We ran r²SCAN+U on calcium cobalt vanadium oxide (Ca₂CoVO₅) [Ima2, No. 46] and found that its formation energy per atom is -2.61 eV atom⁻¹.
We ran r²SCAN+D4 on BiHgOS [C2/m] and found that its formation energy per atom is -0.74 eV atom⁻¹.
When Si₂BON₃ [P6̄2c, No. 190] is calculated with r²SCAN, the formation energy per atom is -1.66 eV atom⁻¹.
When Ca2VO4 [I4/mmm] is calculated with r²SCAN, the formation energy per atom is -3.06 eV atom⁻¹.